Calculated properties

Ge2Mn2Pr (space group I4/mmm)
functional: r2SCAN meta-GGA
calculated density: 6.83 g/cm³
E_hull (compound itself excluded from the hull): -118 meV per atom
DOS(E_F): 0.45 per eV per atom

NbRhSi (space group Pnma)
functional: r2SCAN meta-GGA
calculated density: 8.47 g/cm³
E_hull (compound itself excluded from the hull): -150 meV per atom
cohesive energy per atom: 6.45 eV atom⁻¹
DOS(E_F): 0.19 per eV per atom

ZnBeGe2N4 (space group I-4)
functional: DD-r²SCANH with spin-orbit coupling
excess of the smallest direct bandgap over the fundamental bandgap at the DD-r2SCANH level: 0.00 eV

GeN3P (space group P21)
functional: HSE06 hybrid DFT
calculated smallest valence-to-conduction band separation at the same k-point: 5.52 eV
calculated electronic band gap E_g with SOC included: 5.47 eV
calculated density: 4.04 g/cm³
E_hull (compound itself excluded from the hull): 29 meV per atom

LiO2Tb (space group Pnma)
functional: r2SCAN meta-GGA
shear modulus: 63 GPa
elastic modulus: 161 GPa

Ba2CrO5 (space group C2/m)
functional: r²SCAN0
static dielectric constant ε_0: 11

ordered GaSb0.25P0.75 (space group Amm2)
functional: r2SCAN meta-GGA
r2SCAN high-frequency relative permittivity: 10.72

Nb5Al2C3 (space group R-3m)
functional: r²SCAN+rVV10
calculated density: 6.67 g/cm³
E_hull (compound itself excluded from the hull): 0 meV per atom
cohesive energy per atom: 7.08 eV atom⁻¹
DOS(E_F): 0.28 per eV per atom